First-principles data

[HSE06] Ga3O3(PO4) (#160), substitutional Zn impurity at the Ga site (Zn_{Ga}) (remark: further charges may be stable): (-1/0) defect level above the top of the valence band = 1.19 eV, (-1/0) defect level below the bottom of the conduction band = 4.24 eV
[r²SCAN+rVV10 with HSE06 band edges] Nb2PS10 (#18), substitutional As impurity at the S site (As_{S}), Wyckoff position 4c at (0.17, 0.11, 0.6): (0/+1) defect level above the top of the valence band = 0.30 eV, (0/+1) defect level below the bottom of the conduction band = 2.06 eV, (-1/0) defect level above the top of the valence band = 1.23 eV, (-1/0) defect level below the bottom of the conduction band = 1.13 eV
[HSE06] NaErS2 (#166), substitutional Mg impurity at the Er site (Mg_{Er}) (remark: 4f levels left out): (-1/+1) defect level above the top of the valence band = 0.51 eV, (-1/+1) defect level below the bottom of the conduction band = 2.74 eV
[DD-RSH-CAM] C2H10As2N2O4 (C2/c), H vacancy, site 8f at 0.15 0.19 0.95 (remark: further charges may be stable): (-1/+1) defect level above the top of the valence band = 2.32 eV, (-1/+1) defect level below the bottom of the conduction band = 4.30 eV
[r²SCAN with HSE06 band edges] Be2SnSiAs4 (#82), substitutional Al impurity at the Si site (Al_{Si}): (-1/0) defect level above the top of the valence band = 0.03 eV, (-1/0) defect level below the bottom of the conduction band = 1.28 eV
[r²SCAN with HSE06 band edges] AgZnGaS3 (#8), Ag-on-Zn antisite (Ag_{Zn}): (-1/0) defect level above the top of the valence band = 0.53 eV, (-1/0) defect level below the bottom of the conduction band = 1.41 eV
[r²SCAN with HSE06 band edges] La4SiO8 (#62), substitutional As impurity at the Si site (As_{Si}): (-1/+1) defect level above the top of the valence band = 3.11 eV, (-1/+1) defect level below the bottom of the conduction band = 2.59 eV, (-3/-1) defect level above the top of the valence band = 4.28 eV, (-3/-1) defect level below the bottom of the conduction band = 1.42 eV
[r²SCAN with HSE06 band edges] wurtzite AlAs (#186), H interstitial defect (H_{i}): (-1/+1) defect level above the top of the valence band = 0.90 eV, (-1/+1) defect level below the bottom of the conduction band = 1.49 eV
[r²SCAN with HSE06 band edges] Bi3Ga5O12 (#230), Bi-on-Ga antisite (Bi_{Ga}), 16a position with (x, y, z) = (0, 0, 0) (remark: further charges may be stable): (0/+2) defect level above the top of the valence band = 1.45 eV, (0/+2) defect level below the bottom of the conduction band = 2.96 eV
[DD-RSH-CAM] Ba2AsSe3Br (Pnma), Se vacancy, site 8d at 0.21 0.0 0.42 (remark: further charges may be stable): (+1/+2) defect level above the top of the valence band = 1.08 eV, (+1/+2) defect level below the bottom of the conduction band = 2.09 eV, (0/+1) defect level above the top of the valence band = 1.42 eV, (0/+1) defect level below the bottom of the conduction band = 1.75 eV
[r²SCAN with HSE06 band edges] BaGaSnH (#156), Ga-on-Sn antisite (Ga_{Sn}): (-1/0) defect level above the top of the valence band = 0.28 eV, (-1/0) defect level below the bottom of the conduction band = 0.54 eV
[HSE06] Ca3Cu2Zn2As4 (#164), Cu-on-Zn antisite (Cu_{Zn}): (-1/0) defect level above the top of the valence band = 0.00 eV, (-1/0) defect level below the bottom of the conduction band = 0.67 eV